First-principles data

r2SCAN gives delafossite CuAlO2 (space group R-3m) a frequency ω of the strongest infrared-active mode of 507 cm^-1, a maximum IR mode intensity of 1633 km/mol, a sum of IR intensities of 2607 km/mol and a highest polar LO phonon frequency of 881 cm^-1.